Simulation summary

Q: What does r²SCAN+rVV10 give for the reaction MoCl5 → MoCl4* + Cl* at a full inhibitor layer of 1,2-ethanedithiol (bound by ethanedithiol → C2H5S2* + ½ H2; 3.4 per nm²) on bare TiN(100) (1.78 nm² cell) (remark: other bonds change too; the inhibitors move aside, over an unknown barrier; the reference layer relaxed to a lower form)?
A: The reacting Mo-Cl distance at the transition state is 3.56 Å and the reacting Cl-Ti distance at the transition state is 2.32 Å.

Q: What does r²SCAN+rVV10 give for the reaction MoO2Cl2 → MoO2Cl* + Cl* at a full inhibitor layer of aniline (bound by aniline → C6H6N* + ½ H2; 3.0 per nm²) on clean rhodium (111) surface (supercell area of 0.99 nm²) (remark: r2SCAN+rVV10's magnetism here may be an artefact)?
A: The reacting Mo-Cl distance at the transition state is 2.75 Å and the reacting Cl-Rh distance at the transition state is 2.75 Å.